Calculated properties

When MgPo<sub>2</sub> (Pnnm) is calculated with DFT (r2SCAN), the magnetic moment per atom is 0.00 μB per atom.

We ran r²SCAN+rVV10 on aluminum antimonide (Pnnm) and found that its magnetic moment per atom is 0.00 μB per atom.